Q: What does PBE give for Zr2Nb3C2N3 (space group I4mm)?
A: The lattice constant a is 3.192 Å, the lattice constant c is 22.77 Å, the density is 7.549 g/cm³, the mean distance to the nearest neighbour is 2.224 Å, the shortest distance from C to its first shell of neighbours is 2.183 Å and the longest distance from C to its first shell of neighbours is 2.336 Å.

Task: estimate the PBE+U result for K2MnSi2O6 (space group C2221).
Answer: lattice constant a 6.481 Å, lattice constant b 9.962 Å and lattice constant c 10.65 Å